Crystal & Symmetry & Case & Functional & Result \\
\hline
Zr$_{2}$Cu$_{2}$Si$_{2}$AsP & P4mm & - & r2SCAN+SOC & density of states within about 0.4 eV of the Fermi level 0.181 states/eV per atom \\
LaPt2AlSi & P4/nmm & - & v2-sregTM & density of states within about 0.4 eV of the Fermi level 0.670 states/eV per atom \\
V$_{2}$S & P4/nmm & - & rVV10 & density of states within about 0.4 eV of the Fermi level 0.797 states/eV per atom \\
SnSi6C4Ge3 & P1 & Al substituting for Si (site 1 of 6), 1 in 18 & LDA & density of states within about 0.4 eV of the Fermi level 0.116 states/eV per atom \\
HfTi5N6 & P4/mmm & - & r2SCAN+rVV10 & density of states within about 0.4 eV of the Fermi level 0.402 states/eV per atom \\
Co$_{2}$Cu$_{5}$Al$_{5}$ & P3m1 & platinum on the cobalt site (next to 6 Al and 6 Co), doped with 25% platinum & r2SCAN & density of states within about 0.4 eV of the Fermi level 0.379 states/eV per atom; spin polarisation near the Fermi level -13.42 % \\
Mo$_{3}$N$_{2}$ & R$\bar{3}$m & phosphorus on the nitrogen site, 1/14 substitution & r2SCAN & density of states within about 0.4 eV of the Fermi level 0.514 states/eV per atom \\
Si4CSn2Ge & Cm & - & PBEsol & density of states within about 0.4 eV of the Fermi level 0.216 states/eV per atom; shear modulus (Hill average) 32.65 GPa; Young's modulus (Hill average) 85.43 GPa; highest zone-centre vibration of the computed cell 609.4 cm⁻¹; Poisson's ratio (Hill average) 0.308; Vickers hardness (empirical estimate) 4.930 GPa \\